Hf5TaRu6 (001) in #71, t_film = 6.8 Å by DFT (r2SCAN) => average nearest-neighbor distance 2.707 Å, slab thickness between the outermost nuclei 4.577 Å, separation of the closest pair of atoms 2.625 Å
HfRh4Zn2Si in P4/mmm, Al substituting for Si, 1 in 4 by hybrid DFT (HSE06) => density of electronic states g(E) within roughly 0.4 eV on either side of the Fermi level 0.165 states/eV per atom
Zr5Pb3Te in #193, Hf on the Zr site (8-fold site), 1/20 substitution by r²SCAN+SOC => density of electronic states g(E) within roughly 0.4 eV on either side of the Fermi level 0.472 states/eV per atom
β-silver aluminate, Rh on the Ag site, 1/8 substitution by DFT-PBEsol => M_tot per cell 1.926 μ_B, largest on-site spin moment 1.120 μ_B
CdHg3Zn3Te7 in #160 by hybrid DFT (HSE06) => calculated largest eigenvalue gap in the neighborhood of the Fermi level 0.727 eV, calculated electronic gap between occupied and empty levels 0.727 eV
AgIn8 (100) in #139, t_film = 19.6 Å by hybrid DFT (HSE06) (remark: doubtful: it includes the strain energy of another functional's geometry) => γ_surf 0.42 J m⁻²
ordered Bi2S1.5Te1.5 in #8, neutral Te on the Bi site (site 3 of 4), vs. pure elements, 30 atoms/cell by DFT (LDA) (remark: doubtful: it includes the strain energy of another functional's geometry) => formation energy E_f 1.57 eV
CrRu2 in C2/m, (100) surface, 18.5 Å film by HSEsol (remark: doubtful: it includes the strain energy of another functional's geometry) => γ_surf 3.20 J m⁻²
Sc4TiSb5 in I4/mmm, (110) surface, 11.5 Å film by WC (remark: doubtful: it includes the strain energy of another functional's geometry) => γ_surf 0.65 J m⁻²
Sc3SbSe2 in C2/c, (010) surface, 5.9 Å film by hybrid DFT (HSE06) (remark: doubtful: it includes the strain energy of another functional's geometry) => γ_surf 0.87 J m⁻²
Cr12PdRh3 in Fm-3 by MS1 => cell volume per atom 12.0 Å^3/atom
V2RhC (11-20) in #160, t_film = 4.3 Å by BEEF-vdW => workfunction 4.40 eV
LaUAs2 in P4/mmm by SevenNet-0 (machine-learned potential) => elastic constant C44 16.77 GPa, Voigt-Reuss-Hill Poisson ratio ν_VRH 0.303
UTcC2 (001) in #62, t_film = 5.5 Å by DFT-PBEsol => calculated E_g 0.00 eV
Sr2Pt5Ag5 in #47, Al on the Pt site (next to 5 Ag and 3 Pt), 1/10 substitution by hybrid DFT (HSE06) => density of electronic states g(E) within roughly 0.4 eV on either side of the Fermi level 0.264 states/eV per atom
FeCoNi3 in R3m, (11-20) surface, 6.1 Å film by DFT (LDA) => workfunction 4.29 eV
MgP2 in P43212 by DFT-PBEsol => calculated largest eigenvalue gap in the neighborhood of the Fermi level 1.293 eV, calculated electronic gap between occupied and empty levels 1.293 eV
Mg4Cd5HgTe10 in #21 by PET-MAD-S 1.6 (machine-learned potential) => cell volume per atom 34.6 Å^3/atom
BaCu2In in P63/mmc, (10-10) surface, 7.8 Å film by DFT-PBEsol (remark: doubtful) => density of electronic states g(E) within roughly 0.2 eV on either side of the Fermi level 0.501 states/eV per atom
ZrTeS4 in P2/m, sheet, 1 layer by MACE-MPA-0+D3(BJ) (machine-learned potential) => enthalpy of formation -0.74 eV per atom
ZrMnGe2 (101) in #129, t_film = 10.4 Å by DFT (r2SCAN) (remark: doubtful) => density of electronic states g(E) within roughly 0.2 eV on either side of the Fermi level 0.499 states/eV per atom, spin polarization near the Fermi level 15.49 %, largest on-site spin moment 3.968 μ_B
SrPd2InSi in #129, Ca on the Sr site, 12.5% Ca substitution by DFT-PBEsol => density of electronic states g(E) within roughly 0.4 eV on either side of the Fermi level 0.514 states/eV per atom
carbon in #191, substitutional N, 1/36 substitution by r²SCAN+rVV10 (remark: doubtful) => M_tot per cell 0.375 μ_B, largest on-site spin moment 0.035 μ_B
Pb4Sn4Te5Se3 in #8 by SOGGA11 => conduction-band effective mass 0.20 m₀